DFT results

suspended 3-cation-layer-thick membrane cut parallel to the (110) plane of polar orthorhombic HfO2 (Pmn2_1), pristine surface, indexed using lattice parameters 3.4, 5.1 and 3.8 Å / HSE06 on r2SCAN+rVV10 geometries (remark: not checked against measurements; the k-mesh can miss a band edge) / electron affinity from the bulk CBM, averaged over both surfaces: 2.42 eV
gas-phase reaction Zn(CH2tBu)Cl → ZnCl + CH2tBu / ωB97M-V//PBE0-D3(BJ) (remark: this method missed its lab check) / bond dissociation enthalpy at 298 K: 303.4 kJ/mol / ΔG (298 K, 1 bar): 250 kJ/mol / ΔG (500 K, 1 bar): 212 kJ/mol / ΔG (700 K, 1 bar): 174 kJ/mol
magnesium oxide (MgO) (space group Fm-3m), [100] tensile deformation with full transverse and shear relaxation / r2SCAN / ρv² of the slowest elastic wave at 10% elongation: 45.8 GPa
gas-phase dissociation ZnMe2⁺ → ZnMe⁺ + CH3 / ωB97M-V//ωB97X-D3(BJ) (remark: not checked against measurements) / ΔE of dissociation at 0 K: 1.40 eV
Hf0.5Zr0.5O2 with the monoclinic P21/c structure, Ga acceptors on 12.5% of the cation sublattice, O-site vacancies (3.12%) providing charge compensation, 0% biaxial strain relative to the polar phase's (001) plane, lowest-energy orientation for this phase, one Hf14Zr14Ga4O62 SQS cell / r2SCAN+rVV10 / mass per unit volume: 7.659 g/cm³ / effective polar-mode frequency: 342 1/cm
gas-phase dissociation IrCp(PMe3) → IrCp + PMe3 / PBE0-D3(BJ)//ωB97X-D3(BJ) (remark: not checked against measurements) / bond dissociation energy at 0 K: 3.00 eV
amorphous InGaZnO4 of low density (5.24 g/cm³), In atom (bonded to 4 O and 1 H; to 5 O without the defect; 1.97 Å from the defect) at an O vacancy holding one H (charge +1; as H on metal; the missing O was bonded to 1 In, 1 Ga and 1 Zn; nearest metals Zn at 1.9 Å, In at 2.2 Å, Zn at 2.7 Å, Ga at 2.9 Å and In at 3.2 Å) / LAK on r2SCAN geometries (remark: such values missed their lab check, which had only other elements; a learned potential made the glass) / quadrupole coupling constant C_Q of ¹¹⁵In: 212 MHz
adsorbate-free Al(111), W atom (in F5W; bonded to 5 F, and to 2 Al of the surface) of reacted WF6 (split into F5W (on Al) and F (on Al)), θ = 0.91 nm⁻² / PBEsol ΔSCF on r2SCAN+rVV10 geometries (remark: its lab check passed, but had no case like this; its calibration, in a metal, may not carry over; other products may be lower; less sure for a transition metal in a compound) / EB(W 4f7/2) (EF = 0, calibrated to one experimental line): 32.97 eV